| Compound | Space group | Case | Theory | Remark | Result |
|---|---|---|---|---|---|
| ordered PbS0.2Se0.8 | Immm, orthorhombic | +1.2% [001] uniaxial strain | mBJ | - | directional harmonic mean hole mass ⟨1/m_h*⟩⁻¹ 0.172 m0 |
| PtS4Sn | P3m1, trigonal | +0.8% isotropic strain within the (0001) plane | WC | doubtful | directional harmonic mean hole mass ⟨1/m_h*⟩⁻¹ 1.179 m0 |
| HfSSe | - | sheet, +0.8% uniaxial strain along a shortest lattice vector | PBEsol | - | directional harmonic mean hole mass ⟨1/m_h*⟩⁻¹ 0.191 m0; energy difference ΔE with respect to the unstrained lattice 0.524 meV per atom; uniaxial membrane stress (negative in compression) 0.593 N/m |
| O6Pb2SnZr | Pm, monoclinic | keeping the Pb2ZrTiO6 lattice | PBE | - | directional harmonic mean hole mass ⟨1/m_h*⟩⁻¹ 0.607 m0 |